Crystal & System & Functional & Remark & Result \\
\hline
cubic boron monophosphide & W-on-B substitution, charge-neutral, 1 unpaired spin & HSE06 & rough, as its electronic state depends on the k-points; the force constants are rough & stretching force constant between tungsten and each of its 4 nearest phosphorus atoms 20.6 eV/Å² \\
a-SiO$_{2}$ with OH:Si = 1:6 (Si$_{36}$O$_{75}$H$_{6}$ cell) & reaction Si-O + H2S → Si-SH + H-O of one molecule with one Si-O bond, transition state for one 1.63 Å Si–O bond chosen for a low TS energy, attacked Si bonded to 4 O, leaving O bonded to 2 Si with a bond angle of 136° & r2SCAN+rVV10 & the glass is a bond-switching model & net charge on the attacked Si by Bader partitioning 3.17 e; Bader charge on the leaving O atom -1.53 e; Bader charge on the S atom of the molecule -0.42 e; AIM charge on the hydrogen atom being transferred 0.42 e \\